First-principles data

1. pristine W(100), one impact of a neutral 8 eV He atom, θ = 0° from the surface normal, impact parameters b1 = 1.65 Å and b2 = 1.80 Å (both top-layer W), T_slab = 0 K, depth = 0 at the topmost host atom, negative above: r²SCAN molecular dynamics (remark: one trajectory, not a mean) projectile dNN (t = 0.7 fs) 3.49 angstrom, projectile dNN (t = 4 fs) 2.93 angstrom, projectile dNN (t = 7.4 fs) 2.42 angstrom, projectile dNN (t = 11 fs) 2.00 angstrom, projectile dNN (t = 15 fs) 1.74 angstrom, projectile dNN (t = 21.4 fs) 1.41 angstrom
2. pristine Pt(111), one impact of a neutral 14.3 eV Xe atom, 45° off-normal incidence, aimed along a line 1.71 Å from one top-layer Pt atom and 0.47 Å from another, substrate temperature 0 K, depths relative to the highest substrate atom, negative above it: r²SCAN molecular dynamics (remark: one trajectory, not a mean) projectile dNN (t = 245.1 fs) 4.74 angstrom